| formula | space group | case | functional | remark | E_form [eV per atom] | experimental value |
|---|---|---|---|---|---|---|
| tetragonal CsO₂ | #139 | - | r²SCAN | doubtful: it includes the strain energy of another functional's geometry | -0.8 | formation enthalpy -289.5 kJ/mol (single crystal, 298 K) |
| La₃Sc | #44 | - | optB88-vdW | doubtful: it includes the strain energy of another functional's geometry | 0.1 | - |
| IrPdGe | #129 | - | GGA-PBEsol | - | -0.2 | - |
| GeSi₅N₈ | #6 | - | PW91 | doubtful: it includes the strain energy of another functional's geometry | -0.9 | - |
| In2GaAl3P6 | P31m | - | WC | doubtful: it includes the strain energy of another functional's geometry | -0.4 | - |
| GaAlPSb | #17 | - | optB86b-vdW | - | -0.3 | - |
| CaInAl2As | P3m1 | - | PET-OMat-S (machine-learned potential) | - | -0.3 | - |
| HfSnGe₂O₈ | #8 | - | LDA | doubtful: it includes the strain energy of another functional's geometry | -2.4 | - |
| Bi6TeS5Se3 | - | sheet | PBEsol+D3(BJ) | - | -0.4 | - |
| Mo₂WTe₆ | - | 2D sheet | LDA | - | -0.2 | - |
| K₂Na₃Ag₃Se₄ | #8 | - | PBE+D3 | doubtful: it includes the strain energy of another functional's geometry | -0.7 | - |
| In2GaAlN4 | P3m1 | - | PET-OMat-S (machine-learned potential) | - | -0.4 | - |
| PtCdAl₄ | #166 | - | PET-OMat-S (machine-learned potential) | - | -0.4 | - |
| PbSnNF | Pmm2 | - | PET-MAD-S 1.6 (machine-learned potential) | doubtful: it includes the strain energy of another functional's geometry | -0.7 | - |
| SnPbSi₄C₃Ge₃ | #8 | - | r²SCAN+D3(BJ) | doubtful: it includes the strain energy of another functional's geometry | 0.4 | - |
| GeSb2Se4 | R3m | sheet, 1 layer | optB86b-vdW | - | -0.2 | - |